Compound & Symmetry & System & Functional & Remark & Substitution energy [eV] \\
\hline
Ga$_5$Al$_3$P$_5$As$_3$ & Pm, #6 & O dopant on a P site (site 5 of 5), 1 in 10 & SevenNet-l3i5 (machine-learned potential) & - & -1.37 \\
chalcopyrite zinc tin arsenide & - & vanadium dopant on a Zn site, 1 in 8 & GGA-PBEsol & - & 1.28 \\
ScPd$_2$Cu & P4/mmm, #123 & Zn dopant on a Cu site, 1 in 8 & r2SCAN+rVV10 & - & 0.15 \\
wurtzite-derived zinc silicon nitride & - & Bi dopant on a Zn site, 1 in 8 & PET-OMat-S (machine-learned potential) & - & 4.26 \\
VNi$_5$In & P4/mmm, #123 & Mn dopant on a Ni site (10-fold site), 1 in 20 & SevenNet-0 (machine-learned potential) & - & 0.24 \\
Pd$_3$Ag$_7$ & P$\bar{1}$, #2 & Zn dopant on an Ag site (site 3 of 4), 1 in 21 & r2SCAN+SOC & doubtful: it includes the strain energy of another functional's geometry & -0.59 \\
3R-MoS2 & R3m & Se substituting for Mo, 1 in 12 & HSE06+D3(BJ) & doubtful: it includes the strain energy of another functional's geometry & 6.78 \\
TaTe2Br2 & C2/m & Sb substituting for Te (4-fold site), 1 in 16 & rVV10 & - & 0.55 \\
TlCu$_2$BiCl$_6$ & R$\bar{3}$, #148 & Sb dopant on a Bi site, 1 in 4 & MACE-MPA-0 (machine-learned potential) & doubtful: it relaxed to a cell whose proportions differ from the given one's by over 8% & 0.61 \\
MnCo2Ge & Fm-3m & Pt substituting for Ge, 1 in 8 & GGA-PBEsol & - & 1.25 \\
chalcopyrite silver gallium sulfide & I$\bar{4}$2d, #122 & Nb dopant on an Ag site, 1 in 8 & GGA-PBEsol & - & 1.72 \\
Sr$_2$Ag$_5$Al$_3$ & C222, #21 & Li dopant on an Ag site (site 4 of 4), 1 in 15 & PET-OMat-S (machine-learned potential) & - & 0.07 \\
LaNi$_6$Si$_4$ & P$\bar{6}$m2, #187 & Ga dopant on a Si site (9-fold site), 1 in 12 & GGA-PBEsol & - & 0.87 \\
manganese aluminum boride MAB phase & - & W dopant on a Mn site, 1 in 10 & MS-B86bl & doubtful: it includes the strain energy of another functional's geometry & 0.86 \\
CsBeCl$_3$ & C2/m, #12 & Br dopant on a Cl site (3-fold site), 1 in 18 & GGA-PBEsol & - & 0.46 \\
BiGaO$_2$S & P4mm, #99 & As dopant on a S site, 1 in 6 & HSE06 & doubtful: it includes the strain energy of another functional's geometry & 2.57 \\
ordered Rb₀.₅K₁.₅CuAs & No. 6 & Ag substituting for Cu (AgCu), substitution level 1/8 & r2SCAN+D3(BJ) & - & -0.16 \\
AgCuZnSiTe$_4$ & I$\bar{4}$, #82 & Ge dopant on a Si site, 1 in 4 & MACE-MPA-0 (machine-learned potential) & - & -0.03 \\
Pt$_3$B$_2$ & R$\bar{3}$c, #167 & Ga dopant on a B site, 1 in 16 & PET-OMAD-S (machine-learned potential) & - & 0.21 \\
Nb$_3$TiC$_2$Ge$_2$ & P3m1, #156 & Zr dopant on a Ti site, 1 in 4 & optB88-vdW & doubtful: it includes the strain energy of another functional's geometry & 0.02 \\
GaAl$_4$As$_2$Sb$_3$ & I$\bar{4}$m2, #119 & Cd dopant on a Ga site, 1 in 5 & PET-MAD-S 1.6 (machine-learned potential) & - & 0.46 \\
In$_3$GaAsSb$_3$ & R3m, #160 & Pb dopant on an In site (next to 3 As and 1 Sb), 1 in 12 & PET-OMat-S (machine-learned potential) & - & 0.72 \\
CaPt$_2$GaSi & Cmme, #67 & Zn dopant on a Pt site (5-fold site), 1 in 12 & GGA-PBEsol & - & 1.53 \\
bcc gold & - & substitutional Y atom, 1 in 32 & HSE06 & doubtful & -2.71 \\